Q: What does DFT (r2SCAN) give for O interstitial in amorphous InGaZnO4 (cooling rate 3 K/ps) (charge -2, as an oxide ion, with O bonded to Ga at 1.88 Å, Ga at 1.94 Å, In at 2.16 Å) (remark: a learned potential made the glass)?
A: The highest harmonic frequency from a partial Hessian of the defect atoms only is 613 cm⁻¹ and the Bader charge on that O atom is -1.34 e.